{"formula": "D022 TaPd₃", "case": "+1.6% uniaxial deformation along [100]", "xc": "SevenNet-l3i5 (machine-learned potential)", "energy relative to the unstrained cell [meV/atom]": 1.314, "uniaxial stress, positive in tension [GPa]": 1.714}
{"formula": "TiSe", "sg": "Pnma", "case": "-1.2% (001) biaxial strain", "xc": "SevenNet-0 (machine-learned potential)", "energy relative to the unstrained cell [meV/atom]": 2.027, "mean in-plane stress, positive in tension [GPa]": -1.552}
{"formula": "MnFePt₂Ni₄", "sg": "Pmm2", "case": "+0.8% (001) biaxial strain", "xc": "CHGNet 0.3.0 (machine-learned potential)", "energy relative to the unstrained cell [meV/atom]": 0.405, "mean in-plane stress, positive in tension [GPa]": 0.660}
{"formula": "Mg₂Cd₅STe₆", "sg": "Cm", "case": "+1% uniaxial deformation along [010]", "xc": "PET-OMAD-S (machine-learned potential)", "energy relative to the unstrained cell [meV/atom]": 0.360, "uniaxial stress, positive in tension [GPa]": 0.360}
{"formula": "Cd₃GeS₃Te", "sg": "Amm2", "case": "-4.5% (001) biaxial strain", "xc": "PET-OMAD-S (machine-learned potential)", "energy relative to the unstrained cell [meV/atom]": 15.89, "mean in-plane stress, positive in tension [GPa]": -2.310}
{"formula": "wurtzite CdO", "case": "-1% uniaxial deformation along [112̄0]", "xc": "LDA", "energy relative to the unstrained cell [meV/atom]": 0.207, "uniaxial stress, positive in tension [GPa]": -0.432}
{"formula": "RuNi2Pt2Pd", "sg": "P4/mmm", "case": "+2% biaxial strain in the (001) plane, other dimensions held", "xc": "PET-OMat-S (machine-learned potential)", "energy relative to the unstrained cell [meV/atom]": 15.64, "mean in-plane stress, positive in tension [GPa]": 8.733}
{"formula": "W₅MoN₆", "sg": "P3m1", "case": "(0001) biaxial strain, ε∥ = +2%, ε⊥ = 0", "xc": "MACE-MPA-0 (machine-learned potential)", "energy relative to the unstrained cell [meV/atom]": 14.91, "mean in-plane stress, positive in tension [GPa]": 9.436}
{"formula": "Pb₄SnSe₂Te₃", "sg": "R3̄m", "case": "+1.5% (0001) biaxial strain", "xc": "GFN1-xTB (tight binding)", "energy relative to the unstrained cell [meV/atom]": 2.996, "mean in-plane stress, positive in tension [GPa]": 1.147}
{"formula": "GdVO₄", "sg": "I4₁/amd", "case": "-1.5% (100) biaxial strain", "xc": "PET-OMat-S (machine-learned potential)", "energy relative to the unstrained cell [meV/atom]": 6.017, "mean in-plane stress, positive in tension [GPa]": -4.662}
{"formula": "Rb₂LiCrI₆", "sg": "P3̄m1", "case": "-0.75% (0001) biaxial strain", "xc": "MACE-MPA-0 (machine-learned potential)", "energy relative to the unstrained cell [meV/atom]": 0.325, "mean in-plane stress, positive in tension [GPa]": -0.177}
{"formula": "Sn4PbSe5", "sg": "I4/m", "case": "+2.4% uniaxial strain along [100]", "xc": "SG4", "energy relative to the unstrained cell [meV/atom]": 4.209, "uniaxial stress, positive in tension [GPa]": 2.119}
{"formula": "YLuN2", "sg": "P-3m1", "case": "+2.4% biaxial strain in the (0001) plane", "xc": "WC", "energy relative to the unstrained cell [meV/atom]": 18.98, "mean in-plane stress, positive in tension [GPa]": 8.862}
{"formula": "Pb₂Hf₇O₁₆", "sg": "R3̄", "case": "shear strain of +5.4% between the [11̄00] and [0001] directions", "xc": "PBEsol", "energy relative to the unstrained cell [meV/atom]": 10.75, "shear stress [GPa]": 5.119}
{"formula": "Zr₈V", "sg": "I4/mmm", "case": "+3% (001) biaxial strain", "xc": "PBEsol", "remark": "doubtful", "energy relative to the unstrained cell [meV/atom]": 12.29}
{"formula": "wurtzite InAs", "sg": "P6₃mc", "case": "+1% uniaxial deformation along [0001]", "xc": "GFN1-xTB (tight binding)", "energy relative to the unstrained cell [meV/atom]": 0.581, "uniaxial stress, positive in tension [GPa]": 0.676}